Relaxed structures from a DFT study of one H2 molecule in amorphous Sc2O3

They can include metastable forms, forms that only their symmetry keeps from distorting, and reference structures, such as a clean host or a free molecule. Many lattices were held, and may come from another functional. Learned potentials proposed many of the starting structures, and made any amorphous part.

A cell of the film with one added H2 (2 H, 63 O and 42 Sc atoms), relaxed in r2SCAN+rVV10:
107
Lattice="10.5158 -0.1217 0.1076 -0.1169 10.9797 0.0817 0.1047 0.0824 10.8449" pbc="T T T"
Sc 0.926 6.792 0.173
O 3.92 1.468 0.407
O 5.029 7.887 0.456
O 6.161 10.701 0.827
O 7.844 8.02 1.018
Sc 10.172 1.249 1.104
O 8.223 5.321 1.093
O 3.514 10.017 1.066
Sc 6.753 3.834 1.248
Sc 9.859 4.11 1.239
O -0.076 8.282 1.301
Sc 2.646 2.862 1.424
O 5.561 5.477 1.45
O 2.605 6.895 1.379
O 8.905 10.552 1.459
O 8.456 2.552 1.794
O 1.199 0.171 1.925
O 0.177 5.8 1.993
Sc 4.805 0.547 2.062
O 0.6 2.937 2.187
Sc 3.847 8.428 2.195
Sc 8.921 6.827 2.333
Sc 7.182 9.547 2.262
O 5.868 2.44 2.423
O 3.215 4.33 2.717
Sc 10.293 9.595 2.761
O 3.358 1.695 2.988
Sc 2.038 5.894 3.094
O 5.746 8.395 3.17
Sc 5.521 6.339 3.302
O 6.456 -0.007 3.458
Sc 7.583 1.672 3.523
O 8.67 8.655 3.524
O 3.723 10.079 3.602
Sc 2.193 0.231 3.749
Sc 4.526 3.199 3.827
O 7.512 6.235 3.825
O 3.493 7.171 3.826
O 9.365 0.796 4.065
Sc 0.034 2.682 4.115
O 0.885 9.623 4.433
O 9.162 3.991 4.529
O 5.356 4.869 4.603
O 0.958 6.686 4.612
Sc 5.261 9.768 4.948
O 6.779 2.663 5.068
O 1.158 1.271 5.159
Sc 8.009 7.808 5.228
O 1.18 3.877 5.264
Sc 7.396 4.705 5.355
Sc 2.268 8.122 5.379
O 3.751 2.919 5.598
H 3.455 0.383 5.722
H 3.717 1.106 5.653
Sc 10.407 5.215 5.671
Sc 10.013 10.664 5.867
O 6.317 8.379 6.036
O 8.694 6.246 6.218
O 3.675 9.398 6.336
O 6.012 0.083 6.412
Sc 4.365 4.594 6.52
Sc 2.025 2.528 6.581
O 3.568 6.6 6.644
O 8.934 8.963 6.662
Sc 6.925 1.895 6.894
O 6.16 5.676 6.872
O 8.664 0.667 7.05
O 1.196 7.962 7.099
O 8.102 3.562 7.428
O 0.616 10.806 7.43
Sc 5.209 7.433 7.468
O 0.098 5.517 7.62
O 5.445 3.249 7.731
O 2.703 4.308 7.73
Sc 4.256 10.817 7.744
Sc 7.402 9.853 7.793
Sc 2.005 6.236 7.872
O 0.481 2.719 8.031
Sc 9.349 7.133 8.03
O 3.164 1.663 8.367
Sc 6.687 4.641 8.512
O 5.491 9.206 8.493
Sc 1.347 9.36 8.547
Sc 10.059 0.823 8.675
Sc 9.571 3.986 8.778
O 5.896 0.824 9.027
O 7.923 8.169 9.125
O 8.332 5.609 9.247
O 3.108 10.03 9.336
Sc 1.871 3.461 9.398
O 5.53 6.181 9.353
Sc 4.676 2.45 9.495
O 0.042 7.98 9.505
O 8.303 10.68 9.523
O 2.582 6.819 9.643
O 0.416 10.635 10.076
O 9.279 2.167 10.16
O 6.555 3.202 10.275
O 0.478 4.789 10.283
Sc 7.406 1.159 10.402
Sc 4.983 9.7 10.391
Sc 7.13 6.852 10.53
O 3.481 4.056 10.564
Sc 9.299 9.199 10.626
Sc 2.404 0.239 10.778
O 1.465 2.079 10.798
Sc 4.114 6.087 10.855

A cell of the film with one added H2 (2 H, 63 O and 42 Sc atoms), relaxed in r2SCAN+rVV10:
107
Lattice="10.5158 -0.1217 0.1076 -0.1169 10.9797 0.0817 0.1047 0.0824 10.8449" pbc="T T T"
Sc 0.774 6.748 0.219
O 4.958 7.894 0.243
O 3.9 1.47 0.351
O 6.102 10.691 0.762
O 7.795 8.111 0.872
O 3.468 10.024 0.9
Sc 10.177 1.402 1.006
Sc 6.747 3.838 1.196
O 8.188 5.377 1.251
O 5.589 5.57 1.337
O 2.551 6.945 1.304
Sc 2.641 2.845 1.402
O 10.382 8.277 1.379
O 8.879 10.668 1.443
O 8.436 2.595 1.804
O 1.231 0.212 1.899
Sc 9.757 4.231 1.916
Sc 4.793 0.585 1.973
Sc 3.856 8.47 2.025
Sc 7.157 9.619 2.189
O 0.614 2.902 2.259
O 0.163 6.069 2.281
Sc 8.836 6.997 2.298
O 5.861 2.499 2.425
O 3.304 4.44 2.583
Sc 10.278 9.735 2.748
O 3.357 1.716 2.975
O 5.759 8.394 2.997
Sc 2.103 5.975 3.117
Sc 5.482 6.379 3.236
O 6.474 0.036 3.392
O 3.849 10.124 3.35
Sc 7.585 1.698 3.482
O 8.63 8.74 3.501
H 1.743 3.896 3.749
Sc 2.312 0.146 3.785
Sc 4.471 3.224 3.819
O 7.454 6.334 3.815
O 3.507 7.296 3.753
O 9.364 0.753 4.105
Sc 0.032 2.531 4.227
O 9.25 4.105 4.174
O 0.902 9.525 4.363
H 1.642 4.06 4.481
O 5.342 4.899 4.559
Sc 5.265 9.83 4.836
O 1.379 6.314 5.047
O 1.301 1.188 5.122
O 6.891 2.735 5.053
Sc 7.377 4.781 5.199
Sc 8.027 7.851 5.209
Sc 2.344 8.186 5.379
O 3.536 3.047 5.536
Sc 10.361 5.113 5.782
O 0.444 3.43 5.931
O 3.458 9.874 5.908
Sc 10.032 10.618 5.868
O 6.319 8.438 5.961
O 8.722 6.226 6.163
O 5.97 0.133 6.306
Sc 4.362 4.605 6.521
O 3.762 6.713 6.738
O 8.972 8.948 6.66
Sc 1.97 2.421 6.793
O 6.289 5.558 6.834
Sc 6.926 1.891 6.859
O 8.624 0.625 6.975
O 1.358 8.11 7.115
O 0.597 10.977 7.413
Sc 5.506 7.333 7.59
Sc 4.146 10.845 7.581
O 5.415 3.208 7.667
O 8.148 3.372 7.681
O 2.689 4.318 7.713
Sc 2.016 6.282 7.7
Sc 7.301 9.84 7.67
O 0.061 5.548 7.787
Sc 9.185 7.051 8.087
O 3.234 1.526 8.21
O 5.285 9.246 8.294
O 0.542 2.765 8.385
Sc 6.688 4.524 8.533
Sc 1.201 9.47 8.531
Sc 9.939 0.906 8.621
O 7.456 7.941 8.744
O 5.833 0.775 8.973
Sc 9.53 3.955 9.04
O 2.981 10.019 9.241
O 5.435 6.027 9.323
Sc 4.581 2.43 9.414
O 8.248 5.577 9.369
O 8.219 10.552 9.44
Sc 1.781 3.938 9.557
O 10.398 7.928 9.583
O 2.292 6.286 9.662
O 0.342 10.775 10.059
O 9.147 2.064 10.157
Sc 4.907 9.757 10.225
Sc 7.322 1.101 10.319
O 6.484 3.142 10.261
O 3.534 4.021 10.572
Sc 6.959 6.841 10.555
Sc 2.35 0.304 10.724
O 0.251 4.788 10.698
Sc 9.334 9.335 10.69
O 1.505 2.212 10.78
Sc 4.027 6.027 10.837

A cell of the film with one added H2 (2 H, 63 O and 42 Sc atoms), relaxed in r2SCAN+rVV10:
107
Lattice="10.5158 -0.1217 0.1076 -0.1169 10.9797 0.0817 0.1047 0.0824 10.8449" pbc="T T T"
Sc 0.83 6.726 0.226
O 5.008 7.816 0.24
O 3.886 1.402 0.385
O 6.098 10.636 0.756
O 7.835 8.064 0.861
O 3.472 9.922 0.896
Sc 10.197 1.343 0.982
Sc 6.735 3.777 1.219
O 8.175 5.368 1.217
O 2.589 6.842 1.325
O 5.544 5.472 1.409
O 10.417 8.254 1.419
O 8.864 10.654 1.389
Sc 2.613 2.733 1.473
Sc 9.789 4.198 1.689
O 1.213 0.225 1.825
O 8.455 2.58 1.789
Sc 4.778 0.491 1.985
Sc 3.903 8.37 2.03
O 0.62 2.909 2.227
O 0.179 5.963 2.222
Sc 7.169 9.566 2.173
Sc 8.88 6.979 2.307
O 5.866 2.411 2.412
O 3.185 4.25 2.759
Sc 10.299 9.792 2.767
O 5.811 8.312 2.997
O 3.357 1.569 3.051
Sc 2.124 5.862 3.14
Sc 5.544 6.304 3.291
O 3.893 9.995 3.346
O 6.494 -0.017 3.397
Sc 7.635 1.639 3.473
O 8.586 8.781 3.476
O 7.539 6.24 3.834
O 3.581 7.175 3.753
Sc 4.512 3.095 3.858
O 9.43 0.684 4.027
Sc 2.463 0.008 4.088
Sc 0.14 2.508 4.152
H 10.015 6.944 4.325
O 9.261 3.935 4.393
H 10.295 7.641 4.384
O 0.931 9.475 4.362
O 5.377 4.799 4.578
Sc 5.336 9.773 4.823
O 6.879 2.634 5.035
O 1.447 6.297 5.032
O 1.243 1.111 5.218
Sc 8.073 7.778 5.191
Sc 7.453 4.678 5.265
O 1.099 3.632 5.45
Sc 2.486 8.036 5.418
O 3.772 2.795 5.635
Sc 10.461 5.031 5.786
O 3.44 9.951 5.846
O 6.343 8.351 5.946
Sc 10.028 10.57 5.859
O 8.755 6.153 6.208
O 6.026 0.047 6.329
Sc 4.441 4.503 6.518
O 8.986 8.883 6.648
Sc 2.072 2.405 6.73
O 3.803 6.686 6.711
Sc 6.952 1.832 6.838
O 6.299 5.486 6.856
O 8.662 0.588 6.963
O 1.436 8.027 7.119
O 0.582 10.819 7.422
O 8.189 3.391 7.544
Sc 5.557 7.267 7.602
Sc 4.178 10.825 7.601
O 5.478 3.127 7.713
O 2.79 4.256 7.736
Sc 2.083 6.209 7.717
Sc 7.327 9.773 7.664
O 0.139 5.458 7.753
Sc 9.215 6.978 8.077
O 3.251 1.491 8.247
O 0.548 2.721 8.193
O 5.299 9.183 8.278
Sc 6.728 4.46 8.546
Sc 1.241 9.374 8.541
Sc 9.994 0.822 8.603
O 7.48 7.867 8.737
O 5.836 0.701 9.005
Sc 9.562 3.884 8.955
O 3.017 9.969 9.231
O 8.304 5.508 9.346
O 5.484 5.947 9.344
O 8.248 10.489 9.424
Sc 4.611 2.368 9.457
Sc 1.825 3.83 9.536
O 10.431 7.855 9.599
O 2.345 6.267 9.667
O 0.37 10.712 10.05
O 9.184 2.031 10.098
Sc 4.923 9.687 10.224
Sc 7.361 1.023 10.33
O 6.522 3.076 10.274
O 3.524 3.96 10.633
O 0.273 4.744 10.602
Sc 7.014 6.78 10.56
Sc 2.362 0.237 10.737
O 1.5 2.171 10.731
Sc 9.373 9.284 10.697
Sc 4.064 5.961 10.84
